Simulation summary

* Pu2Pd2In [P4/mbm]: PBEsol (remark: not the ground state) bulk modulus 95 GPa
* HgCd3Se4 [R3m, #160]: PBEsol bulk modulus 52 GPa
* VKBr6 [F-43m, #216]: PET-OMat-S (machine-learned potential) bulk modulus 7 GPa
* In5Fe [I4/mcm, #140]: r2SCAN bulk modulus 50 GPa
* ZrGe2 [P6222, #180]: r2SCAN bulk modulus 121 GPa
* Au8Fe3 [C2/m, #12]: EAM (force field) bulk modulus 180 GPa
* ZnHg3STe3 [R3m, #160]: PBEsol bulk modulus 46 GPa
* Ti4CrC2N3 [R3m]: PET-OMat-S (machine-learned potential) bulk modulus 245 GPa
* Zn2PtPd3Ca4 [C2, #5]: r2SCAN bulk modulus 73 GPa
* Hf5Si2N3 [R-3m, #166]: PET-OMat-S (machine-learned potential) bulk modulus 178 GPa
* Cd3Fe4Ge [P4/mmm, #123], using the Fe4Al3Ge cell parameters: PBEsol bulk modulus 345 GPa
* Sn4Ca2Se3S3 [P2/m, #10]: PBEsol bulk modulus 57 GPa
* MoReNb4 [Cmmm, #65]: PET-OMat-S (machine-learned potential) bulk modulus 213 GPa
* CaGeSe2 [Fd-3m, #227]: LDA bulk modulus 63 GPa
* CuAsS [Pbcn, #60]: PET-OMat-S (machine-learned potential) bulk modulus 67 GPa
* HfAg2Cl6 [R-3, #148]: rev-vdW-DF2 bulk modulus 23 GPa
* GaCdCsP2 [C2/m, #12]: PET-MAD-S 1.6 (machine-learned potential) bulk modulus 29 GPa
* RhFeReGe [F-43m, #216]: HISS (remark: doubtful: the cell is unstable against strain in DFT) bulk modulus 218 GPa
* CdNa2STe [P3m1, #156]: PBEsol bulk modulus 28 GPa
* AlTi4W5 [P4/mmm]: EAM (force field) (remark: doubtful: it relaxed to a cell whose proportions differ from the given one's by over 8%) bulk modulus 233 GPa
* Fe9CoPt2 [C2/m]: EAM (force field) bulk modulus 221 GPa
* CuCo7N2 [P4/mmm, #123]: SevenNet-l3i5 (machine-learned potential) bulk modulus 194 GPa
* Ag2Ba [Imma, #74], using the BaZn2 cell parameters: PBEsol bulk modulus 63 GPa
* C32H26P2O4 [P-1, #2]: r2SCAN+D3(BJ) bulk modulus 13 GPa
* ZnCuTe2 [P3m1, #156]: SevenNet-l3i5 (machine-learned potential) bulk modulus 45 GPa
* Ta4RhFe3 [P4/mmm]: PET-OMat-S (machine-learned potential) bulk modulus 211 GPa
* Cs2CuAuC4 [P4/mmm]: PBEsol bulk modulus 32 GPa
* Os2SrO6 [P63/mcm, #193]: r2SCAN bulk modulus 104 GPa
* Sn3AgAu3 [Cm, #8]: PET-OMat-S (machine-learned potential) bulk modulus 72 GPa
* Al6ScMg [P4/mmm, #123]: r2SCAN bulk modulus 85 GPa
* GaPd [Pm-3m, #221]: r2SCAN bulk modulus 154 GPa
* TaMoCr2C2 [Pm]: r2SCAN bulk modulus 286 GPa